When K3Mo2O7Cl [P63/mmc] is calculated with DFT-PBEsol (remark: without LO-TO splitting), the top optical phonon is 968 cm⁻¹.
When ordered Ga0.5Al0.5P [No. 160] (-1.5% uniaxial strain along [1-100]) is calculated with DFT-PBE, the hole mass (harmonic mean over directions) is 0.271 m_e, the energy relative to the unstrained cell is 1.944 meV/atom and the uniaxial stress, positive in tension is -1.938 GPa.